First-principles data

At the r2SCAN+rVV10 level, amorphous lanthanum aluminum barium oxide (Al/(La+Al+Ba) = 0.29, Ba/(La+Al+Ba) = 0.1) (remark: a learned potential made the glass) shows a density of 5.435 g/cm³, a Young's modulus of 78.4 GPa, a mean coordination of the cations of 5.82, a mean bond length of 2.364 Å and a formation energy of -3.52 eV/atom. According to r2SCAN+rVV10, amorphous La50Lu50 oxynitride with 13% N (remark: a learned potential made the glass) has a density of 7.587 g/cm³, a Young's modulus of 86.0 GPa, a mean coordination of the cations of 5.77, a mean bond length of 2.346 Å and a formation energy of -3.36 eV/atom. At the r2SCAN+rVV10 level, amorphous indium silicon zinc oxide (Si/(In+Si+Zn) = 0.3, Zn/(In+Si+Zn) = 0.1) (remark: a learned potential made the glass) shows a density of 5.514 g/cm³, a Young's modulus of 90.8 GPa, a mean coordination of the cations of 5.07, a mean bond length of 2.024 Å and a formation energy of -2.18 eV/atom. At the r2SCAN+rVV10 level, amorphous Al52Hf48 oxide (remark: a learned potential made the glass) shows a density of 6.742 g/cm³, a Young's modulus of 160 GPa, a mean coordination of the cations of 5.51, a mean bond length of 1.979 Å and a formation energy of -3.48 eV/atom. At the r2SCAN+rVV10 level, non-crystalline Si/Sr-doped ZrO$_2$ (15 cation % Si and 9 cation % Sr) (remark: a learned potential made the glass) shows a density of 4.978 g/cm³, a Young's modulus of 117 GPa, a mean coordination of the cations of 6.23, a mean bond length of 2.134 Å and a formation energy of -3.53 eV/atom. At the r2SCAN+rVV10 level, amorphous LaHfYON (19.9 at.% La, 12.2 at.% Hf, 8.5 at.% Y, 44.6 at.% O and 14.9 at.% N) (remark: a learned potential made the glass) shows a density of 6.893 g/cm³, a Young's modulus of 94.8 GPa, a mean coordination of the cations of 5.93, a mean bond length of 2.342 Å and a formation energy of -3.16 eV/atom. According to r2SCAN+rVV10, amorphous Si55Mg40Ba5 oxynitride with 42% N (remark: a learned potential made the glass) has a density of 3.089 g/cm³, a Young's modulus of 129 GPa, a mean coordination of the cations of 4.46, a mean bond length of 1.958 Å and a formation energy of -2.19 eV/atom. At the r2SCAN+rVV10 level, amorphous indium tin aluminum oxide (Sn/(In+Sn+Al) = 0.36, Al/(In+Sn+Al) = 0.23) (remark: a learned potential made the glass) shows a density of 6.053 g/cm³, a Young's modulus of 126 GPa, a mean coordination of the cations of 5.47, a mean bond length of 2.055 Å and a formation energy of -2.08 eV/atom. At the r2SCAN+rVV10 level, amorphous tantalum hafnium aluminum oxide (Ta0.8Hf0.14Al0.06O2.37) (remark: a learned potential made the glass) shows a density of 7.383 g/cm³, a Young's modulus of 90.1 GPa, a mean coordination of the cations of 5.57, a mean bond length of 1.965 Å and a formation energy of -3.11 eV/atom. At the DFT (r2SCAN) level, amorphous Zr54Cu28Al18 (remark: a learned potential made the glass) shows a density of 6.389 g/cm³, a mean coordination of 12.1, a mean bond length of 2.978 Å and a formation energy of -0.154 eV/atom. According to r2SCAN+rVV10, amorphous Ta92Si8 oxide (remark: a learned potential made the glass) has a density of 6.944 g/cm³, a Young's modulus of 82.7 GPa, a mean coordination of the cations of 5.39, a mean bond length of 1.926 Å and a formation energy of -3.01 eV/atom. According to r2SCAN+rVV10, amorphous Te-Ge-Se-P (38 at.% Ge, 12 at.% Se and 11 at.% P, balance Te) (remark: a learned potential made the glass) has a density of 5.076 g/cm³, a Young's modulus of 27.6 GPa, a mean coordination of 2.89, a mean bond length of 2.570 Å and a formation energy of 0.0312 eV/atom. At the r2SCAN+rVV10 level, amorphous Te-Sb-Ge (38 at.% Sb and 5 at.% Ge, balance Te) (remark: a learned potential made the glass) shows a density of 5.814 g/cm³, a Young's modulus of 20.1 GPa, a mean coordination of 2.75, a mean bond length of 2.876 Å and a formation energy of 0.0165 eV/atom. At the a learned potential level, amorphous silicon magnesium oxide (Mg/(Si+Mg) = 0.47) shows a density of 2.586 g/cm³, a number density of 77.57 atoms/nm³ and a mean coordination of the cations of 4.363. At the r2SCAN+rVV10 level, amorphous ITO (Sn:In = 60:40) (remark: a learned potential made the glass) shows a density of 6.664 g/cm³, a Young's modulus of 118 GPa, a mean coordination of the cations of 5.80, a mean bond length of 2.104 Å and a formation energy of -1.76 eV/atom. At the r2SCAN+rVV10 level, amorphous aluminum boron silicon oxide (B/(Al+B+Si) = 0.37, Si/(Al+B+Si) = 0.07) (remark: a learned potential made the glass) shows a density of 2.656 g/cm³, a Young's modulus of 94.4 GPa, a mean coordination of the cations of 3.99, a mean bond length of 1.677 Å and a formation energy of -2.91 eV/atom.